Calculated properties

Within r2SCAN meta-GGA, the (001) surface of CsNa3Li12Si4O16 (I4/m) is found to have an ionization potential (IP) of 4.8 eV.